{"compound": "monoclinic MoSn2S6 (molybdenum tin sulfide)", "space_group": "C2/m, no. 12", "system": "2D sheet, 1L", "method": "rev-vdW-DF2", "average nearest-neighbor distance [angstrom]": 2.485, "height difference Δz between the highest and lowest atoms [angstrom]": 3.074, "lattice parameter a [angstrom]": 3.513, "unit-cell parameter b [angstrom]": 19.37}
{"compound": "WN", "space_group": "P63mc", "system": "(10-10) surface, 7.5 Å film", "method": "PBEsol", "average nearest-neighbor distance [angstrom]": 1.968, "film thickness measured between the outermost atomic centers [angstrom]": 5.931, "smallest interatomic separation [angstrom]": 1.912}
{"compound": "Al3In2GaSe6 (aluminum indium gallium selenide)", "system": "2D sheet", "method": "PBE", "average nearest-neighbor distance [angstrom]": 2.486, "height difference Δz between the highest and lowest atoms [angstrom]": 5.046, "lattice parameter a [angstrom]": 6.723, "mean nearest-neighbour (NN) distance of indium for a coordination number of 4 [angstrom]": 2.709, "mean nearest-neighbour (NN) distance of aluminum for a coordination number of 4 [angstrom]": 2.493}
{"compound": "CoPt", "space_group": "C2/m", "system": "(001) surface, 8.8 Å film", "method": "PBEsol", "average nearest-neighbor distance [angstrom]": 2.530, "film thickness measured between the outermost atomic centers [angstrom]": 7.354, "smallest interatomic separation [angstrom]": 2.515}
{"compound": "Cr2SbTe", "space_group": "P-6m2", "system": "(11-20) surface, 6.0 Å film", "method": "PBEsol", "average nearest-neighbor distance [angstrom]": 2.651, "film thickness measured between the outermost atomic centers [angstrom]": 4.181, "smallest interatomic separation [angstrom]": 2.625}
{"compound": "rhombohedral In2SeS", "space_group": "R3m, no. 160", "system": "2D sheet, 4L", "method": "r²SCAN+D3(BJ)", "average nearest-neighbor distance [angstrom]": 2.583, "height difference Δz between the highest and lowest atoms [angstrom]": 29.99, "mean interlayer distance [angstrom]": 8.225}
{"compound": "hexagonal molybdenum phosphide (MoP)", "space_group": "P-6m2, no. 187", "system": "(11-20) surface, thickness t = 4.9 Å", "method": "PBE", "average nearest-neighbor distance [angstrom]": 2.410, "film thickness measured between the outermost atomic centers [angstrom]": 3.725, "smallest interatomic separation [angstrom]": 2.352}
{"compound": "LiGaO2", "space_group": "Pna21", "system": "(100) surface, 13.5 Å film", "method": "PBEsol", "average nearest-neighbor distance [angstrom]": 1.837, "film thickness measured between the outermost atomic centers [angstrom]": 11.74, "smallest interatomic separation [angstrom]": 1.762}
{"compound": "B20 PtAl", "space_group": "P213", "system": "(001) surface, 7.3 Å film", "method": "PBEsol", "average nearest-neighbor distance [angstrom]": 2.523, "film thickness measured between the outermost atomic centers [angstrom]": 5.565, "smallest interatomic separation [angstrom]": 2.487}
{"compound": "monoclinic Ga-Sn compound Ga3Sn", "space_group": "Cm, no. 8", "system": "(010) surface, thickness t = 7.8 Å", "method": "PBE", "average nearest-neighbor distance [angstrom]": 2.605, "film thickness measured between the outermost atomic centers [angstrom]": 5.170, "smallest interatomic separation [angstrom]": 2.518}
{"compound": "YNbO4", "space_group": "P21", "system": "(100) surface, 10.4 Å film", "method": "PBE", "average nearest-neighbor distance [angstrom]": 1.989, "film thickness measured between the outermost atomic centers [angstrom]": 9.665, "smallest interatomic separation [angstrom]": 1.812}
{"compound": "hexagonal iron palladium (FePd)", "space_group": "P-6m2, no. 187", "system": "(11-20) surface, thickness t = 4.1 Å", "method": "PBE", "average nearest-neighbor distance [angstrom]": 2.513, "film thickness measured between the outermost atomic centers [angstrom]": 2.815, "smallest interatomic separation [angstrom]": 2.347}
{"compound": "Al2B2N3P", "space_group": "Cm", "system": "(010) surface, 5.4 Å film", "method": "PBEsol", "average nearest-neighbor distance [angstrom]": 1.556, "film thickness measured between the outermost atomic centers [angstrom]": 5.648, "smallest interatomic separation [angstrom]": 1.337}
{"compound": "orthorhombic Ga2AlAsSb2", "space_group": "Imm2, no. 44", "system": "(100) surface, thickness t = 8.6 Å", "method": "PBE", "average nearest-neighbor distance [angstrom]": 2.580, "film thickness measured between the outermost atomic centers [angstrom]": 7.112, "smallest interatomic separation [angstrom]": 2.454}
{"compound": "orthorhombic Pt2SiGe", "space_group": "Pmc21, no. 26", "system": "(010) surface, thickness t = 12.2 Å", "method": "PBE", "average nearest-neighbor distance [angstrom]": 2.423, "film thickness measured between the outermost atomic centers [angstrom]": 10.73, "smallest interatomic separation [angstrom]": 2.344}
{"compound": "monoclinic Y2GaAlN4 (yttrium gallium aluminum nitride)", "space_group": "Cm, no. 8", "system": "(010) surface, thickness t = 3.5 Å", "method": "PBEsol", "average nearest-neighbor distance [angstrom]": 1.898, "film thickness measured between the outermost atomic centers [angstrom]": 2.359, "smallest interatomic separation [angstrom]": 1.801}